In the lab, SiO2 (phase not stated) shows a band gap of 9.2 eV. HSE06@PBE predicts that α-cristobalite SiO2 (P41212) has a calculated band gap of 7.33 eV.
PBEsol gives Sr2LaNbO6 (Pmm2) (-1.5% (001) biaxial strain) a calculated band gap of 2.40 eV.
As measured, unstrained Au (Fm-3m) has a band gap of 0 eV (a metal, no gap). r2SCAN gives fcc Au (+3% (001) biaxial strain) a calculated band gap of 0.00 eV.
LDA (VWN) gives TaNiSi (F-43m) a calculated band gap of 0.00 eV.
PBE0@PBE gives InLiP2O6 (C2) a calculated band gap of 4.14 eV.
PBE0@PBE gives ZnSiN2 (R3m) (+1% (0001) biaxial strain) a calculated band gap of 2.65 eV.
PBEsol gives Sr2TiNbSe6 (P-3m1) a calculated band gap of 0.00 eV.
LDA predicts that In3Ga2P5 (R3m) (-4.5% biaxial strain in the (0001) plane) has a calculated band gap of 0.51 eV.
WC gives La3TiBi2O9 (Cmmm) a calculated band gap of 0.00 eV.
In experiments on unstrained LaLuO3 (perovskite, Pnma), the optical gap is 5.6 eV. PBEsol predicts that LaLuO3 (P3m1) (under biaxial strain of +1.6% in the (0001) plane, other dimensions fixed) has a calculated band gap of 4.07 eV.
PBEsol+D3 gives Al3P2As (P3m1) a calculated band gap of 1.19 eV.
In the lab, Mg0.5Zn0.5O (alloy) shows a band gap of 4.5 eV (film, metastable solid solution). revTPSS gives MgZnO2 (P3m1) a calculated band gap of 1.66 eV.